First-principles data

1. CuGaBr4 (P-42c): r2SCAN+rVV10 modulus of the gallium nuclear quadrupole coupling e²Qq/h 1.48 MHz, highest pure quadrupole resonance frequency of gallium 0.809 MHz, EFG tensor eigenvalue Vzz for Br 35.2 ×10²¹ V/m², asymmetry parameter of the electric field gradient at Br 0.64, modulus of the bromine nuclear quadrupole coupling e²Qq/h 263 MHz, highest pure quadrupole resonance frequency of bromine 140 MHz
2. rhombohedral Pt₉Sc₂Sr (R3̄m): r²SCAN mean atomic volume 18.0 Å^3/atom
3. hexagonal Co₃FeZr₂ (P6₃/mmc): r²SCAN formation energy from the elements -0.22 eV per atom
4. monoclinic InSr₂Zn₃ (Cm): r²SCAN lightness in the CIE L*a*b* color space 83, a* value -2, b* value 10, metric chroma C*ab 10